DFT results

We ran PBEsol on SrO6Br2 in C2/c (on the lattice of BaO6Br2) (remark: doubtful: two programs disagree under PBEsol) and found that its electron effective mass m* is 1.43 m_0.
We ran optPBE-vdW on RuCo6Ag3 in P3m1 and found that its net spin moment is 0.91 Bohr magnetons per atom.